At the DFT-HSE06 level, Zr<sub>La</sub> in LaPd (Pnma) (x_Zr = 6.25%) shows a N(E) within ~0.4 eV of E<sub>F</sub> of 0.597 states/eV per atom.
At the r²SCAN+SOC level, Ti<sub>2</sub>VMo<sub>2</sub> (0001) (R-3m) (13.5-Å-thick slab) shows an electron work function of 3.53 eV.
At the DFT-r2SCAN level, ordered NaBr<sub>0.5</sub>Cl<sub>0.5</sub> (P4/mmm) (remark: doubtful: the differences between the cells may be largely numerical noise or rounding) shows a formation energy referenced to the Fm-3m phases of NaCl and NaBr of 11.60 meV per atom.
At the DFT-r2SCAN level, Rh<sub>Co</sub> in MgTaRuCo (F-43m) (1/8 substitution) shows a substitution energy of -1.28 eV.
According to PBEsol+DMFT, CaMnRuGe<sub>2</sub> (100) (I-4m2) (6.0-Å-thick slab) has a calculated band-gap energy of 0.00 eV.
At the MACE-MPA-0 (machine-learned potential) level, Sr2Bi2O2Te3 (C2/m) shows a bulk elastic modulus of 26 GPa.
At the r²SCAN+rVV10 level, Sb<sub>Se</sub> (site 1 of 3) in ordered MoSe<sub>0.75</sub>Te<sub>1.25</sub> (Pm) (1/6 substitution) shows a calculated largest spacing between adjacent energy levels near the Fermi level of 0.476 eV and a calculated E<sub>gap</sub> (HOMO-LUMO) of 0.000 eV.
At the DFT-HSE06 level, neutral V<sub>Y</sub> in K<sub>2</sub>YBiS<sub>4</sub> (P2/m) (32 atoms per supercell, pure elements as reference) (remark: doubtful: it includes the strain energy of another functional's geometry) shows a formation energy of 10.74 eV.